Co₃MnTi₂ (No. 194) by DFT-r2SCAN -> magnon stiffness 751 meV Å², exchange constant A 16 pJ/m